amorphous oxide with a metal composition of In:Ga:Zn = 4:2:3, O atom (neighbours Ga at 1.90 Å (which has 4 O), Zn at 1.96 Å (4 O), In at 2.13 Å (5 O), Zn at 2.14 Å (4 O); 2.1 Å from the defect) at an O vacancy (charge +2; the missing O was bonded to 1 Ga and 2 Zn; nearest metals Zn at 2.0 Å, Ga at 2.1 Å, Zn at 2.3 Å, In at 3.5 Å and Ga at 3.6 Å), 1 eV broadening, energies calibrated against the measured ZnO peak
functional: r²SCAN with half a core hole
remark: such values missed their lab check; a learned potential made the glass
O K-edge absorption onset at a cross section of 0.25 Mb: 532.28 eV
O K-edge XAS centroid (528–548 eV): 538.92 eV
O K-edge XAS peak position (1st of 3 peaks): 534.7 eV
hν at the 2nd of 3 O K-edge absorption maxima: 538.5 eV
O K-edge absorption peak energy (3rd of 3 peaks): 540.6 eV

non-crystalline In-Ga oxide of metal composition In:Ga = 1:1, O atom (neighbours Ga at 1.82 Å (which has 4 O), Ga at 2.08 Å (4 O), In at 2.15 Å (6 O), In at 2.27 Å (6 O); 2.36 Å from the defect) at an O vacancy (charge 0; the missing O was bonded to 1 In and 2 Ga; nearest metals In at 1.5 Å, Ga at 1.8 Å, Ga at 2.5 Å, Ga at 3.0 Å and Ga at 3.6 Å), 1 eV broadening, energies calibrated against the measured ZnO peak
functional: r²SCAN with half a core hole
remark: such values missed their lab check; a learned potential made the glass
O K-edge absorption onset at a cross section of 0.25 Mb: 531.96 eV
O K-edge XAS centroid (528–548 eV): 538.88 eV
O K-edge XAS peak position (1st of 3 peaks): 534.3 eV
hν at the 2nd of 3 O K-edge absorption maxima: 541.4 eV
O K-edge absorption peak energy (3rd of 3 peaks): 546.3 eV

amorphous In-Ga oxide (In:Ga = 2:1), O atom (neighbours Ga at 2.04 Å (which has 6 O), In at 2.12 Å (5 O), In at 2.19 Å (6 O), In at 2.26 Å (7 O)), defect-free, quenched sample 2, 1 eV broadening, energy scale calibrated to ZnO's measured peak
functional: r²SCAN with a full core hole
remark: such values missed their lab check; a learned potential made the glass
O K-edge absorption onset at a cross section of 0.25 Mb: 532.12 eV
O K-edge XAS centroid (528–548 eV): 538.10 eV
O K-edge XAS peak position (1st of 3 peaks): 534.4 eV
hν at the 2nd of 3 O K-edge absorption maxima: 538.8 eV
O K-edge absorption peak energy (3rd of 3 peaks): 540.7 eV

InGaZnO4 (amorphous, low density, 5.24 g/cm³), O atom (neighbours Ga at 1.87 Å (which has 4 O), In at 2.03 Å (5 O), In at 2.19 Å (5 O); 2.39 Å from the defect) at an O vacancy (charge +2; the missing O was bonded to 1 In and 2 Zn; nearest metals Zn at 2.2 Å, In at 2.4 Å, Zn at 3.0 Å, Ga at 3.1 Å and Ga at 3.2 Å), 1 eV broadening, energies calibrated against the measured ZnO peak
functional: LAK with a full core hole on r²SCAN geometries
remark: such values missed their lab check; a learned potential made the glass
O K-edge absorption onset at a cross section of 0.25 Mb: 530.61 eV
O K-edge XAS centroid (528–548 eV): 538.10 eV
O K-edge XAS peak position (1st of 4 peaks): 530.9 eV
hν at the 2nd of 4 O K-edge absorption maxima: 532.5 eV
O K-edge absorption peak energy (3rd of 4 peaks): 534.4 eV
O K-edge NEXAFS peak position (4th of 4): 536.6 eV

non-crystalline In-Zn oxide of metal composition In:Zn = 1:5, O atom (neighbours Zn at 1.88 Å (which has 4 O), Zn at 1.99 Å (5 O), Zn at 2.03 Å (5 O), Zn at 2.13 Å (5 O)), non-defective cell, melt-quench realization 4, spectrum broadened by 1 eV, photon energies calibrated using the experimental ZnO peak
functional: r²SCAN with half a core hole
remark: such values missed their lab check; a learned potential made the glass
O K-edge absorption onset at a cross section of 0.25 Mb: 531.44 eV
O K-edge XAS centroid (528–548 eV): 538.86 eV
O K-edge XAS peak position (1st of 3 peaks): 534.8 eV
hν at the 2nd of 3 O K-edge absorption maxima: 537.0 eV
O K-edge absorption peak energy (3rd of 3 peaks): 540.3 eV

amorphous oxide with a metal composition of In:Ga:Zn = 1:2:1, O atom (neighbours Ga at 1.80 Å (which has 4 O), Zn at 1.90 Å (4 O), Zn at 1.93 Å (4 O)), non-defective cell, melt-quench realization 6, spectrum broadened by 1 eV, photon energies calibrated using the experimental ZnO peak
functional: LAK with a full core hole on r²SCAN geometries
remark: such values missed their lab check; a learned potential made the glass
O K-edge absorption onset at a cross section of 0.25 Mb: 532.12 eV
O K-edge XAS centroid (528–548 eV): 538.51 eV
O K-edge XAS peak position (1st of 2 peaks): 534.7 eV
hν at the 2nd of 2 O K-edge absorption maxima: 538.0 eV

amorphous In-Zn oxide (In:Zn = 2:1), O atom (neighbours In at 2.06 Å (which has 5 O), In at 2.09 Å (6 O), In at 2.15 Å (6 O)), defect-free, quenched sample 7, 1 eV broadening, energy scale calibrated to ZnO's measured peak
functional: r²SCAN with half a core hole
remark: such values missed their lab check; a learned potential made the glass
O K-edge absorption onset at a cross section of 0.25 Mb: 531.21 eV
O K-edge XAS centroid (528–548 eV): 538.37 eV
O K-edge XAS peak position (1st of 2 peaks): 533.6 eV
hν at the 2nd of 2 O K-edge absorption maxima: 541.0 eV

amorphous oxide with a metal composition of In:Ga:Zn = 2:1:3, O atom (neighbours Zn at 1.90 Å (which has 4 O), Zn at 1.99 Å (5 O), In at 2.18 Å (5 O), Ga at 2.19 Å (5 O)), non-defective cell, melt-quench realization 2, spectrum broadened by 1 eV, photon energies calibrated using the experimental ZnO peak
functional: LAK with a full core hole on r²SCAN geometries
remark: such values missed their lab check; a learned potential made the glass
O K-edge absorption onset at a cross section of 0.25 Mb: 531.79 eV
O K-edge XAS centroid (528–548 eV): 538.66 eV
O K-edge XAS peak position (1st of 2 peaks): 533.6 eV
hν at the 2nd of 2 O K-edge absorption maxima: 539.7 eV

non-crystalline In-Zn oxide of metal composition In:Zn = 5:1, O atom (neighbours In at 2.18 Å (which has 6 O), In at 2.25 Å (6 O), In at 2.25 Å (7 O), In at 2.28 Å (6 O)), non-defective cell, melt-quench realization 6, spectrum broadened by 1 eV, photon energies calibrated using the experimental ZnO peak
functional: r²SCAN with a full core hole
remark: such values missed their lab check; a learned potential made the glass
O K-edge absorption onset at a cross section of 0.25 Mb: 531.43 eV
O K-edge XAS centroid (528–548 eV): 538.37 eV
O K-edge XAS peak position (1st of 3 peaks): 533.0 eV
hν at the 2nd of 3 O K-edge absorption maxima: 538.4 eV
O K-edge absorption peak energy (3rd of 3 peaks): 543.3 eV

amorphous In-Ga-Zn oxide (In:Ga:Zn = 1:1:2), O atom (of a hydroxyl; neighbours Zn at 1.97 Å (which has 4 O), Zn at 2.00 Å (4 O), Zn at 2.38 Å (4 O); H at 0.982 Å; 0.98 Å from the defect) at interstitial H (charge +1; as a hydroxyl; nearest metals Zn at 2.3 Å, Zn at 2.4 Å, Ga at 2.8 Å, Zn at 3.1 Å and Ga at 3.2 Å), 1 eV broadening, energy scale calibrated to ZnO's measured peak
functional: LAK with a full core hole on r²SCAN geometries
remark: such values missed their lab check; a learned potential made the glass
O K-edge absorption onset at a cross section of 0.25 Mb: 533.18 eV
O K-edge XAS centroid (528–548 eV): 539.52 eV
O K-edge XAS peak position (1st of 2 peaks): 536.8 eV
hν at the 2nd of 2 O K-edge absorption maxima: 541.2 eV

non-crystalline Ga-Zn oxide of metal composition Ga:Zn = 1:5, O atom (neighbours Ga at 1.79 Å (which has 4 O), Ga at 1.83 Å (4 O), Zn at 2.12 Å (5 O)), non-defective cell, melt-quench realization 5, spectrum broadened by 1 eV, photon energies calibrated using the experimental ZnO peak
functional: r²SCAN with half a core hole
remark: such values missed their lab check; a learned potential made the glass
O K-edge absorption onset at a cross section of 0.25 Mb: 532.30 eV
O K-edge XAS centroid (528–548 eV): 539.31 eV
O K-edge XAS peak position (1st of 3 peaks): 534.6 eV
hν at the 2nd of 3 O K-edge absorption maxima: 538.5 eV
O K-edge absorption peak energy (3rd of 3 peaks): 545.9 eV

amorphous oxide with a metal composition of In:Ga:Zn = 1:3:2, O atom (neighbours Ga at 1.84 Å (which has 4 O), Zn at 1.93 Å (4 O), In at 2.15 Å (5 O)), non-defective cell, melt-quench realization 6, spectrum broadened by 1 eV, photon energies calibrated using the experimental ZnO peak
functional: r²SCAN with a full core hole
remark: such values missed their lab check; a learned potential made the glass
O K-edge absorption onset at a cross section of 0.25 Mb: 531.84 eV
O K-edge XAS centroid (528–548 eV): 538.48 eV
O K-edge XAS peak position (1st of 3 peaks): 533.9 eV
hν at the 2nd of 3 O K-edge absorption maxima: 541.0 eV
O K-edge absorption peak energy (3rd of 3 peaks): 545.7 eV

non-crystalline Ga-Zn oxide of metal composition Ga:Zn = 1:1, O atom (neighbours Ga at 1.89 Å (which has 4 O), Ga at 1.94 Å (5 O), Zn at 1.99 Å (3 O), Zn at 2.18 Å (4 O); 2.5 Å from the defect) at an O vacancy (charge 0; the missing O was bonded to 1 Ga and 3 Zn; nearest metals Zn at 1.5 Å, Ga at 1.7 Å, Zn at 1.8 Å, Zn at 2.5 Å and Ga at 3.3 Å), 1 eV broadening, energies calibrated against the measured ZnO peak
functional: LAK with a full core hole on r²SCAN geometries
remark: such values missed their lab check; a learned potential made the glass
O K-edge absorption onset at a cross section of 0.25 Mb: 532.73 eV
O K-edge XAS centroid (528–548 eV): 538.99 eV
O K-edge XAS peak position (1st of 3 peaks): 534.4 eV
hν at the 2nd of 3 O K-edge absorption maxima: 538.5 eV
O K-edge absorption peak energy (3rd of 3 peaks): 544.4 eV

non-crystalline In-Zn oxide of metal composition In:Zn = 1:2, O atom (neighbours Zn at 1.86 Å (which has 4 O), Zn at 1.90 Å (4 O), Zn at 1.90 Å (4 O)), non-defective cell, melt-quench realization 6, spectrum broadened by 1 eV, photon energies calibrated using the experimental ZnO peak
functional: LAK with a full core hole on r²SCAN geometries
remark: such values missed their lab check; a learned potential made the glass
O K-edge absorption onset at a cross section of 0.25 Mb: 531.45 eV
O K-edge XAS centroid (528–548 eV): 538.40 eV
O K-edge XAS peak position (1st of 3 peaks): 534.1 eV
hν at the 2nd of 3 O K-edge absorption maxima: 537.2 eV
O K-edge absorption peak energy (3rd of 3 peaks): 539.7 eV

amorphous oxide with a metal composition of In:Ga:Zn = 1:4:1, O atom (of a hydroxyl; neighbours Ga at 1.94 Å (which has 4 O), Zn at 2.04 Å (4 O); H at 0.970 Å; 0.97 Å from the defect) at interstitial H (charge +1; as a hydroxyl; nearest metals Ga at 2.5 Å, Zn at 2.5 Å, In at 3.0 Å, Ga at 3.4 Å and In at 3.4 Å), 1 eV broadening, energies calibrated against the measured ZnO peak
functional: LAK with a full core hole on r²SCAN geometries
remark: such values missed their lab check; a learned potential made the glass
O K-edge absorption onset at a cross section of 0.25 Mb: 533.84 eV
O K-edge XAS centroid (528–548 eV): 539.27 eV
energy of the absorption maximum in the single-peaked O K-edge spectrum: 536.4 eV

amorphous oxide with a metal composition of In:Ga:Zn = 3:2:1, O atom (neighbours Ga at 1.91 Å (which has 5 O), In at 2.06 Å (6 O), In at 2.18 Å (6 O), In at 2.32 Å (6 O); 2.36 Å from the defect) at an O vacancy (charge +2; the missing O was bonded to 3 In and 1 Zn; nearest metals In at 2.3 Å, In at 2.3 Å, Zn at 2.5 Å, In at 2.5 Å and Ga at 3.4 Å), 1 eV broadening, energies calibrated against the measured ZnO peak
functional: r²SCAN with a full core hole
remark: such values missed their lab check; a learned potential made the glass; includes a lasting rearrangement of the glass
O K-edge absorption onset at a cross section of 0.25 Mb: 532.24 eV
O K-edge XAS centroid (528–548 eV): 538.84 eV
O K-edge XAS peak position (1st of 4 peaks): 534.2 eV
hν at the 2nd of 4 O K-edge absorption maxima: 536.7 eV
O K-edge absorption peak energy (3rd of 4 peaks): 539.4 eV
O K-edge NEXAFS peak position (4th of 4): 546.4 eV

non-crystalline Ga-Zn oxide of metal composition Ga:Zn = 1:2, O atom (of a hydroxyl; neighbours Ga at 1.88 Å (which has 4 O), Zn at 1.98 Å (4 O), Zn at 2.24 Å (5 O); H at 1.003 Å; 1.0 Å from the defect) at interstitial H (charge +1; as a hydroxyl; nearest metals Ga at 2.4 Å, Zn at 2.5 Å, Zn at 2.5 Å, Zn at 2.6 Å and Zn at 2.8 Å), 1 eV broadening, energies calibrated against the measured ZnO peak
functional: r²SCAN with half a core hole
remark: such values missed their lab check; a learned potential made the glass; includes a lasting rearrangement of the glass
O K-edge absorption onset at a cross section of 0.25 Mb: 534.34 eV
O K-edge XAS centroid (528–548 eV): 540.40 eV
O K-edge XAS peak position (1st of 2 peaks): 537.1 eV
hν at the 2nd of 2 O K-edge absorption maxima: 540.9 eV

non-crystalline In-Ga oxide of metal composition In:Ga = 1:2, O atom (neighbours Ga at 1.82 Å (which has 4 O), In at 2.11 Å (6 O), In at 2.14 Å (6 O); 3.88 Å from the defect) at an O vacancy (charge 0; the missing O was bonded to 1 In and 2 Ga; nearest metals Ga at 1.6 Å, Ga at 1.8 Å, In at 2.2 Å, Ga at 3.2 Å and Ga at 3.5 Å), 1 eV broadening, energies calibrated against the measured ZnO peak
functional: LAK with a full core hole on r²SCAN geometries
remark: such values missed their lab check; a learned potential made the glass
O K-edge absorption onset at a cross section of 0.25 Mb: 531.94 eV
O K-edge XAS centroid (528–548 eV): 538.56 eV
O K-edge XAS peak position (1st of 3 peaks): 533.9 eV
hν at the 2nd of 3 O K-edge absorption maxima: 535.4 eV
O K-edge absorption peak energy (3rd of 3 peaks): 539.2 eV

amorphous oxide with a metal composition of In:Ga:Zn = 1:1:4, O atom (neighbours Zn at 1.96 Å (which has 4 O), Zn at 2.04 Å (4 O), Zn at 2.05 Å (4 O), In at 2.14 Å (5 O); 2.43 Å from the defect) at an O vacancy (charge +2; the missing O was bonded to 1 In and 3 Zn; nearest metals Zn at 1.8 Å, Zn at 2.0 Å, Zn at 2.2 Å, In at 2.4 Å and Ga at 3.5 Å), 1 eV broadening, energies calibrated against the measured ZnO peak
functional: r²SCAN with half a core hole
remark: such values missed their lab check; a learned potential made the glass
O K-edge absorption onset at a cross section of 0.25 Mb: 531.67 eV
O K-edge XAS centroid (528–548 eV): 538.69 eV
O K-edge XAS peak position (1st of 3 peaks): 535.5 eV
hν at the 2nd of 3 O K-edge absorption maxima: 542.6 eV
O K-edge absorption peak energy (3rd of 3 peaks): 547.3 eV

amorphous In-Ga-Zn oxide (In:Ga:Zn = 2:3:1), O atom (of a hydroxyl; neighbours Ga at 1.87 Å (which has 4 O), Ga at 2.26 Å (5 O), In at 2.32 Å (6 O); H at 0.993 Å; 0.99 Å from the defect) at interstitial H (charge +1; as a hydroxyl; nearest metals Zn at 2.3 Å, Zn at 2.4 Å, Ga at 2.4 Å, Ga at 2.5 Å and In at 3.0 Å), 1 eV broadening, energy scale calibrated to ZnO's measured peak
functional: r²SCAN with half a core hole
remark: such values missed their lab check; a learned potential made the glass
O K-edge absorption onset at a cross section of 0.25 Mb: 533.83 eV
O K-edge XAS centroid (528–548 eV): 540.47 eV
O K-edge XAS peak position (1st of 2 peaks): 536.4 eV
hν at the 2nd of 2 O K-edge absorption maxima: 541.0 eV

amorphous In2O3, O atom (neighbours In at 2.14 Å (which has 6 O), In at 2.16 Å (6 O), In at 2.16 Å (6 O), In at 2.20 Å (6 O)), defect-free, quenched sample 5, 1 eV broadening, energy scale calibrated to ZnO's measured peak
functional: r²SCAN with half a core hole
remark: such values missed their lab check; a learned potential made the glass
O K-edge absorption onset at a cross section of 0.25 Mb: 532.09 eV
O K-edge XAS centroid (528–548 eV): 538.32 eV
O K-edge XAS peak position (1st of 2 peaks): 534.2 eV
hν at the 2nd of 2 O K-edge absorption maxima: 539.5 eV

non-crystalline In-Ga oxide of metal composition In:Ga = 1:5, O atom (neighbours Ga at 1.87 Å (which has 4 O), Ga at 1.88 Å (5 O), Ga at 1.91 Å (5 O)), non-defective cell, melt-quench realization 7, spectrum broadened by 1 eV, photon energies calibrated using the experimental ZnO peak
functional: r²SCAN with half a core hole
remark: such values missed their lab check; a learned potential made the glass
O K-edge absorption onset at a cross section of 0.25 Mb: 532.95 eV
O K-edge XAS centroid (528–548 eV): 539.45 eV
O K-edge XAS peak position (1st of 3 peaks): 535.2 eV
hν at the 2nd of 3 O K-edge absorption maxima: 537.2 eV
O K-edge absorption peak energy (3rd of 3 peaks): 541.8 eV

amorphous oxide with a metal composition of In:Ga:Zn = 4:1:1, O atom (of a hydroxyl; neighbours In at 2.09 Å (which has 6 O), In at 2.19 Å (5 O); H at 0.976 Å; 0.98 Å from the defect) at interstitial H (charge +1; as a hydroxyl; nearest metals Zn at 2.5 Å, In at 2.6 Å, In at 2.6 Å, In at 3.3 Å and Zn at 3.4 Å), 1 eV broadening, energies calibrated against the measured ZnO peak
functional: r²SCAN with half a core hole
remark: such values missed their lab check; a learned potential made the glass
O K-edge absorption onset at a cross section of 0.25 Mb: 533.29 eV
O K-edge XAS centroid (528–548 eV): 539.93 eV
O K-edge XAS peak position (1st of 2 peaks): 536.7 eV
hν at the 2nd of 2 O K-edge absorption maxima: 539.6 eV

non-crystalline Ga-Zn oxide of metal composition Ga:Zn = 5:1, O atom (of a hydroxyl; neighbours Ga at 1.86 Å (which has 4 O), Ga at 2.04 Å (5 O); H at 1.007 Å; 1.01 Å from the defect) at interstitial H (charge +1; as a hydroxyl; nearest metals Ga at 2.3 Å, Ga at 2.5 Å, Zn at 2.6 Å, Ga at 2.6 Å and Zn at 3.1 Å), 1 eV broadening, energies calibrated against the measured ZnO peak
functional: r²SCAN with a full core hole
remark: such values missed their lab check; a learned potential made the glass
O K-edge absorption onset at a cross section of 0.25 Mb: 533.30 eV
O K-edge XAS centroid (528–548 eV): 540.12 eV
O K-edge XAS peak position (1st of 4 peaks): 534.4 eV
hν at the 2nd of 4 O K-edge absorption maxima: 537.3 eV
O K-edge absorption peak energy (3rd of 4 peaks): 540.4 eV
O K-edge NEXAFS peak position (4th of 4): 545.1 eV